First-principles data

formula & space group & functional & result & experiment \\
\hline
rhombohedral Sn$_{4}$As$_{3}$Te & No. 166 & rev-vdW-DF2 & volumetric mass density 6.63 g/cc; decomposition energy (negative if stable) 29 meV/atom; density of states at the Fermi level 0.46 per eV per atom & - \\
trigonal Mg$_{2}$Al$_{2}$Ta$_{2}$O$_{9}$ & No. 165 & r²SCAN & volumetric mass density 6.73 g/cc; decomposition energy (negative if stable) 177 meV/atom; atomization energy per atom 6.39 eV per atom & - \\
monoclinic Ca$_{2}$Ni$_{3}$O$_{8}$ & No. 12 & r²SCAN+U & volumetric mass density 4.44 g/cc; decomposition energy (negative if stable) 29 meV/atom & - \\
rhombohedral Mo$_{6}$P$_{5}$Te$_{2}$ & No. 160 & r²SCAN+D4 & volumetric mass density 7.55 g/cc; decomposition energy (negative if stable) 39 meV/atom; density of states at the Fermi level 0.37 per eV per atom & - \\
monoclinic ZrCo$_{3}$Ge$_{2}$ & No. 12 & r²SCAN & volumetric mass density 8.21 g/cc; decomposition energy (negative if stable) 65 meV/atom; atomization energy per atom 4.94 eV per atom; density of states at the Fermi level 0.45 per eV per atom & - \\
Si2ON2 & Cmc21 & r²SCAN & volumetric mass density 2.81 g/cc; decomposition energy (negative if stable) -27 meV/atom; atomization energy per atom 6.17 eV per atom & density = 2.84 g/cm³ (sinoite) \\
cubic V$_{7}$Fe$_{9}$Sb$_{8}$ & No. 216 & r²SCAN & volumetric mass density 7.42 g/cc; decomposition energy (negative if stable) 98 meV/atom; atomization energy per atom 4.03 eV per atom; density of states at the Fermi level 0.66 per eV per atom & - \\
SbTeI & C2/m & r²SCAN+rVV10 & volumetric mass density 5.83 g/cc; decomposition energy (negative if stable) -27 meV/atom; atomization energy per atom 2.51 eV per atom & SbTeI (orthorhombic): density = 5.96 g/cm³ (X-ray density) \\
YAlO & P4/nmm & r²SCAN & volumetric mass density 3.74 g/cc; decomposition energy (negative if stable) 204 meV/atom; atomization energy per atom 5.68 eV per atom; density of states at the Fermi level 0.34 per eV per atom & - \\
rhombohedral SrZnOSe & No. 160 & rev-vdW-DF2 & volumetric mass density 4.93 g/cc; decomposition energy (negative if stable) 8 meV/atom & - \\
monoclinic BiSbS$_{3}$ & No. 11 & r²SCAN & volumetric mass density 4.77 g/cc; decomposition energy (negative if stable) 29 meV/atom; atomization energy per atom 3.07 eV per atom & - \\
monoclinic Na$_{6}$SrBi$_{2}$Mg$_{2}$HgO$_{12}$ & No. 3 & r²SCAN & volumetric mass density 5.83 g/cc; atomization energy per atom 3.88 eV per atom & - \\
cubic Ba$_{2}$HgSi & No. 225 & r²SCAN & volumetric mass density 6.14 g/cc; decomposition energy (negative if stable) 70 meV/atom; atomization energy per atom 2.79 eV per atom & - \\
MnTe & P4/nmm & r²SCAN+rVV10 & volumetric mass density 5.27 g/cc; decomposition energy (negative if stable) -135 meV/atom; atomization energy per atom 3.55 eV per atom & MnTe (P63/mmc): cohesive energy = 585 kJ/mol, or 3.03 eV per atom (heats of formation); MnTe (hexagonal, P63/mmc): density = 6 g/cm³ (298 K) \\
orthorhombic Mg$_{2}$Rh$_{2}$B & No. 65 & r²SCAN & volumetric mass density 6.28 g/cc; decomposition energy (negative if stable) 174 meV/atom; atomization energy per atom 4.48 eV per atom; density of states at the Fermi level 0.34 per eV per atom & - \\
rhombohedral Hg$_{3}$Mo$_{8}$Se$_{16}$ & No. 166 & r²SCAN+rVV10 & volumetric mass density 7.25 g/cc; decomposition energy (negative if stable) 22 meV/atom; atomization energy per atom 4.11 eV per atom & - \\